Simulation summary

Within LC-ωPBE-D3(BJ)/SMD//B3LYP-D4, reaction of In(OH)₂(H₂O)-OGa(OH)₂(H₂O) with H₃PO₄ in water breaking the In-O bond (cluster model of an In, Ga, Zn or Sn oxide such as IGZO or ITO) (3 extra explicit H2O, [etchant] = 1 M, incoming ligand coordinates to the metal first) (remark: this method missed its lab check; includes the metal's uptake of water; the metal may hold too few waters; forms with a further bridge, which can be much lower, were left out) is found to have a Gibbs energy of the intermediate relative to the separated reactants (with the bond whole and a new group other than water on the metal, 25 °C) of -102.5 kJ/mol, a Gibbs energy of the second transition state relative to the separated reactants (In-O breaks, 25 °C) of -57.2 kJ/mol and a Gibbs energy of the product complex relative to the separated reactants (25 °C) of -93.1 kJ/mol.